DFT results

r2SCAN+rVV10 run on XeF2 adsorbate on dimerized Si0.5Ge0.5(100), 2×1 reconstruction, every dimer atom carrying exactly one Cl, adsorbed without dissociation, 0.82/nm² (remark: one random arrangement of the alloy; at best metastable, as a reacted form is lower in r2SCAN+rVV10) finished: minimum nonbonded F(ads)···Ge(surf) distance = 2.98 Å, maximum adsorption-induced Xe–F bond length change = 0.053 Å